Computed values

Calculations on the Ge–H bond-breaking reaction of GeH(SiH3)F–H, a cluster model for SiGe, with OH⁻(aq) (extra explicit waters: 3, etchant: 1 M, mechanism: associative) with PBE0-D3(BJ)/SMD//B3LYP-D4 (remark: this method missed its lab check; no saddle was found, so a constrained structure stands in for it) yield a ΔG_TS1 relative to the sum of the isolated reactants (Ge–O bond making, T = 25 °C) of 39.8 kJ/mol.
With PBE0-D3(BJ)/SMD//B3LYP-D4, we obtain for the aqueous cleavage of the Si-F bond of Si(OSiH3)3-F (a cluster model of fluorinated SiO2) by HO2⁻ (keeping its O-O bond) (extra explicit waters: 3, etchant: 1 M, mechanism: associative) (remark: this method missed its lab check; the vibrations don't confirm a saddle) a ΔG_TS1 relative to the sum of the isolated reactants (Si–O bond making, T = 25 °C) of 34.5 kJ/mol.